DFT results

We ran r2SCAN meta-GGA on the (101) surface of La4YSn3 (I4/mcm) (5.6 Å film) and found that its average nearest-neighbor distance is 3.153 Å, its geometric slab thickness excluding atomic radii is 4.164 Å and its shortest nearest-neighbor distance is 3.039 Å.
We ran DSH on TiSiC2 (P-4m2) and found that its computed widest band gap in the vicinity of the Fermi level is 1.661 eV and its computed occupied-unoccupied gap is 1.661 eV.
When antimony at the arsenic position in GeAs2Te4 (R-3m, no. 166) (substitution level 1/8) is calculated with HSE06 hybrid DFT, the computed widest band gap in the vicinity of the Fermi level is 0.536 eV and the computed occupied-unoccupied gap is 0.536 eV.
When yttrium at the vanadium position in zircon-type bismuth vanadate (substitution level 1/6) is calculated with mBEEF (remark: doubtful: it includes the strain energy of another functional's geometry), the ΔE_sub is 2.66 eV.
We ran r2SCAN meta-GGA on Cs2PbCl2At2 (I4/mmm, no. 139) and found that its atomic volume is 45.7 Å3/atom.
We ran HSE06 hybrid DFT on Cd2ZnTe3 (100) (C2, no. 5) (film thickness 6.7 Å) and found that its electron affinity is 3.42 eV.
We ran BEEF-vdW on Cu4Pt4Au (Imm2) and found that its N(E) within ~0.4 eV of E_F is 0.656 states/eV per atom.
We ran DFT (PBEsol) on zirconium at the calcium position in calcium tungstate (C2/c, no. 15) (substitution level 1/4) (remark: doubtful: it relaxed to a cell whose proportions differ from the given one's by over 8%) and found that its ΔE_sub is 1.98 eV.
When MgSbSe3 (R-3) is calculated with CAM-B3LYP, the computed E_gap is 4.60 eV.
We ran r²SCAN+rVV10 on AuAg (11-20) (P-6m2, no. 187) (film thickness 4.3 Å) and found that its computed E_gap is 0.00 eV.
When the (0001) surface of Ni3Cu2Al (P-3m1) (6.2 Å film) is calculated with r2SCAN meta-GGA, the E_surf is 2.11 J m-2.
When Y6BiSe5 (C2/m, no. 12) is calculated with r²SCAN+D3(BJ), the N(E) within ~0.4 eV of E_F is 0.441 states/eV per atom.
When silver at the zinc position (site 2 of 2) in MgZn2O3 (P-3m1, no. 164) (substitution level 1/16) is calculated with r²SCAN+rVV10, the net magnetic moment of the simulation cell (spin only) is 1 μB and the largest on-site spin moment is 0.381 μB.
When Ti3MoC4 (I4/mmm) is calculated with DFT (PBEsol), the elastic tensor component C33 is 635.9 GPa, the elastic tensor component C44 is 192.9 GPa, the Poisson's ratio from the Hill-averaged bulk and shear moduli is 0.204, the longitudinal acoustic velocity (polycrystalline average) is 9.874 km/s, the polycrystalline transverse sound velocity is 6.019 km/s and the Debye temperature from elastic constants is 922.2 K.
We ran DFT (PBEsol) on a neutral Pd-on-Cm antisite in CmPd3 (Pm-3m) (32-atom cell) (remark: doubtful) and found that its N(E) within ~0.4 eV of E_F is 0.735 states/eV per atom.
When vanadium at the chromium position (next to 4 Cr and 4 Ti) in TiCr2Mn (F-43m, no. 216) (substitution level 1/16) is calculated with DFT (PBEsol), the N(E) within ~0.4 eV of E_F is 0.761 states/eV per atom.